| crystal | space group | theory | result |
|---|---|---|---|
| Pt7ZnSi2 | I4/mmm | r2SCAN | perceptual lightness L* 83; a* 0.00; b* 4; chroma C* 4 |
| Rb2SiBrCl5 | I4mm | r2SCAN+rVV10 | main component V_zz of the EFG tensor at Br 37.8 ×10²¹ V/m²; η of the EFG at Br 0.00; size of the Br NMR quadrupolar coupling C_Q 282 MHz; highest nuclear quadrupole resonance frequency of bromine 141 MHz |
| Rh2InP | Pmmn | r2SCAN | perceptual lightness L* 77; a* -1; b* 3; chroma C* 3 |
| C10H8Ag3ClN2O4S2 | C2/c | r2SCAN+rVV10 | single-crystal elastic constant C44 1.5 GPa; single-crystal elastic constant C55 9.1 GPa; single-crystal elastic constant C66 5.8 GPa; single-crystal elastic constant C15 10.3 GPa; single-crystal elastic constant C25 1.0 GPa; single-crystal elastic constant C35 3.7 GPa |
| LaYAgAu | Amm2 | r2SCAN | reflectivity for light of wavelength 450 nm 41 %; reflectivity for light of wavelength 550 nm 56 %; reflectivity for light of wavelength 633 nm 63 %; reflectivity for light of wavelength 650 nm 64 % |
| mercuric silicofluoride | R-3 | r2SCAN shifted to the HSE06 gap | refractive index in the long-wavelength limit 1.52; high-frequency dielectric constant 2.30; real part of the complex refractive index at 589 nm 1.53; long-wavelength refractive-index anisotropy 0.001; birefringence Δn at 589 nm 0.001; Abbe number 64 |
| Rb2CoCrS4 | Fddd | r2SCAN+rVV10 | electron DOS mass m_de 4.8 m₀; effective density of states for electrons at T = 300 K 2.6e+20 per cm³; energy separation to the next conduction band of the same spin 0.00 eV; spin splitting between the conduction band edges 1.17 eV; effective mass of holes 4.1 m₀; DOS effective mass m*_DOS (holes) 8.5 m₀ |
| scheelite-type barium molybdate(VI) | - | r2SCAN shifted to the HSE06 gap | refractive index in the long-wavelength limit 1.94; high-frequency dielectric constant 3.76; real part of the complex refractive index at 589 nm 1.98; long-wavelength refractive-index anisotropy 0.030; birefringence Δn at 589 nm 0.032; Abbe number 33 |
| Zr8Co3Zn | C222 | r2SCAN | Zn atomic magnetic moment μ(Zn) -0.03 μ_B |
| C8H4CuN4NiS4 | P4_2/mmc | r2SCAN+rVV10 | size of the S NMR quadrupolar coupling C_Q 28.4 MHz; highest nuclear quadrupole resonance frequency of sulfur 14.3 MHz |
| CsGa3S5 | P21/c | r2SCAN+rVV10 shifted to the HSE06 gap | energy at which direct absorption first reaches 1 per micrometre 4.23 eV; theoretical energy difference ΔE (absorption onset minus band gap) 0.21 eV; energy at which direct absorption first reaches 10 per micrometre 4.50 eV; direct optical absorption coefficient α at λ = 589 nm 0.00 per μm; ideal solar cell efficiency for a 0.5 μm thick absorber with direct absorption only 0.0 % |
| CaZnOSe | Pnma | r2SCAN | electron DOS mass m_de 0.26 m₀; effective density of states for electrons at T = 300 K 3.3e+18 per cm³; energy distance from the lowest conduction band to the next 1.21 eV; effective mass of holes 0.51 m₀; DOS effective mass m*_DOS (holes) 0.86 m₀; effective valence band density of states (300 K) 2e+19 per cm³ |
| La2Ir4AuSb3 | P-4m2 | r2SCAN | position of the reflectivity dip 620 nm; reflectance at the dip minimum 46 % |
| ordered Cs0.25Rb0.75Br | Cmmm | r2SCAN+rVV10 | electron DOS mass m_de 0.38 m₀; effective density of states for electrons at T = 300 K 5.9e+18 per cm³; energy distance from the lowest conduction band to the next 0.82 eV; effective mass of holes 3.2 m₀; DOS effective mass m*_DOS (holes) 7.0 m₀; effective valence band density of states (300 K) 4.7e+20 per cm³ |
| K4(O2)6Cl | Im-3 | r2SCAN | size of the Cl NMR quadrupolar coupling C_Q 0.018 MHz; highest nuclear quadrupole resonance frequency of chlorine 0.009 MHz; main component V_zz of the EFG tensor at O 18.4 ×10²¹ V/m²; η of the EFG at O 0.80; size of the O NMR quadrupolar coupling C_Q 11.4 MHz; highest nuclear quadrupole resonance frequency of oxygen 3.11 MHz |
| NbMnCoRu | F-43m | r2SCAN | Nb atomic magnetic moment μ(Nb) -0.18 μ_B; Mn atomic magnetic moment μ(Mn) 3.72 μ_B; Co atomic magnetic moment μ(Co) 1.39 μ_B; Ru atomic magnetic moment μ(Ru) 0.35 μ_B |
| Nb4AuSiC2 | P-6m2 | r2SCAN | Im ε_inter at ħω = 3 eV 19; Im ε_inter at ħω = 5 eV 10 |
| TaMn2Pd8 | C2/m | r2SCAN | magnitude of the Mn spin magnetic moment with spin-orbit coupling 4.13 μ_B |
| YAgTe2 | P-42_1m | r2SCAN+rVV10 | single-crystal elastic constant C11 69.6 GPa; single-crystal elastic constant C12 34.1 GPa; single-crystal elastic constant C13 38.4 GPa; single-crystal elastic constant C33 63.9 GPa; single-crystal elastic constant C44 26.9 GPa; single-crystal elastic constant C66 38.7 GPa |
| C3H10Br3HgN | P2_1/c | r2SCAN+rVV10 | hole mass along the b-axis 1.4 m₀; effective mass of holes at 2° to the c-axis 5.2 m₀ |
| AlTaVO6 | P4_2nm | r2SCAN+U | electron occupation of the 3p subshell per aluminum atom 0.6; mean energy of the filled aluminum 3p states measured from the valence band edge -4.94 eV; electron occupation of the 5d subshell per tantalum atom 2.3; mean energy of the filled tantalum 5d states measured from the valence band edge -4.70 eV; electron occupation of the 3d subshell per vanadium atom 2.9; mean energy of the filled vanadium 3d states measured from the valence band edge -3.11 eV |
| Pd5CuAl2 | Pbam | r2SCAN | shortest Pd–Cu distance 2.52 angstrom; shortest Pd–Al distance 2.57 angstrom |
| CdMnCr4Se8 | F-43m | r2SCAN | electron occupation of the 4p subshell per selenium atom 4.8; mean energy of the filled selenium 4p states measured from the valence band edge -2.97 eV |
| BaRhZnIn2 | P4/mmm | r2SCAN | modulus of rigidity (G) 31.0 GPa; Young's modulus of elasticity 80.1 GPa; Poisson's ratio 0.29; crystallographic density D_x 6.78 g/cm^3; hydrostatic bulk modulus 63.4 GPa; universal anisotropy index (5G_V/G_R + K_V/K_R − 6) 3.3 |